DFT results

hybrid DFT (HSE06) gives Na4SnGe2S6 (C2) a net spin moment of 0.00 μ_B/atom.

HSE06+D3 gives bytízite (Cu3SbSe3) a net spin moment of 0.00 μ_B/atom.